First-principles data

crystal	symmetry	functional	result
Zr8Co2NiPd	P422	EAM (force field)	bulk modulus 127 GPa
PN2F5	P1	PET-MAD-S 1.6+D3(BJ) (machine-learned potential)	volume 15.3 Å³/atom